Computed values

| crystal | system | method | saddle-point distance R(H···O) of the bond formed in the reaction [Å] | saddle-point distance R(Si···O) of the bond formed in the reaction [Å] | TS bond length of the scissile O-H bond [Å] | TS bond length of the scissile Si-O bond [Å] | lower bound on the magnitude of the unstable-mode frequency at the transition state [1/cm] |
|---|---|---|---|---|---|---|---|
| α-cristobalite SiO2(101) with 4.9 single silanols per nm² | reaction OH* + tBuOH → OtBu* + H2O (surface group's replacement), 1.63 nm² cell | r2SCAN+rVV10 | 1.25 | 1.78 | 1.15 | 1.94 | 826 |